Simulation summary

Q: What does HSE06 on r2SCAN+rVV10 geometries give for a free-standing (100) slab of polar orthorhombic (Pca21) HfO₂ with 6 cation layers (c as the polar axis, uptake of 1 H₂O per surface in a 25 Å² cell) (remark: not checked against measurements)?
A: The relative energy (references: bulk monoclinic P21/c and free H₂O, 0 K) is 182.2 meV per cation and the energy of the uncleaved crystal above the bulk monoclinic phase (space group P21/c) is 72.4 meV per cation.

Task: estimate the one-shot HSE06 on r2SCAN+rVV10 orbitals and geometries result for an unsupported 8-cation-layer Hf₀.₅Zr₀.₅O₂ (110) slab cleaved from the tetragonal P42/nmc phase (indexed with a = 3.6 Å, b = 3.6 Å, c = 5.2 Å, alternating Hf/Zr layers, coverage of 2 H₂O per 26 Å² surface cell on each side) (remark: not checked against measurements; it may have no barrier to the lower form; only metastable).
Answer: relative energy (references: bulk monoclinic P21/c and free H₂O, 0 K) 100.0 meV per cation

Q: What does LDA on r2SCAN+rVV10 geometries give for a free-standing (001) slab of nonpolar orthorhombic (Pbcn) ZrO₂ with 6 cation layers (indexed with a = 5.0 Å, b = 5.6 Å, c = 5.2 Å, coverage of 1 H₂O per 28 Å² on each surface) (remark: not checked against measurements; the Pbcn crystal isn't quite a minimum; it may have no barrier to the lower form; only metastable)?
A: The relative energy (references: bulk monoclinic P21/c and free H₂O, 0 K) is 392.7 meV per cation.